Computed values

Formula & System & Theory & Remark & ¹¹⁵In C_Q [MHz] \\
\hline
InGaZnO$_4$ in the amorphous phase & In atom (bonded to 5 O; 3.69 Å from the defect) at an O vacancy holding one H (charge -1; as H on metal; the missing O was bonded to 1 In, 1 Ga and 1 Zn; nearest metals Ga at 1.4 Å, In at 1.7 Å, Zn at 2.2 Å, Zn at 3.3 Å and In at 3.5 Å) & HSE06 on r2SCAN geometries & such values missed their lab check, which had only other elements; a learned potential made the glass; metals trap two of the electrons, and in HSE06 such forms are almost never as stable as charge +1 & 284 \\